Task: estimate the HSE06 result for V_O–2H complex near the interface of a-HfO$_2$ on a-SiO$_2$ (5.5 Å into the amorphous SiO2 from interface 1) (remark: one site in one model; the passivant doesn't stay bonded at the defect; its depth differs with its charge; not checked against measurements).
Answer: binding energy (positive if bound) relative to 2 separate atoms of interstitial H 4.0 Å into the amorphous SiO2 (Fermi level at the VBM of amorphous HfO2) -0.53 eV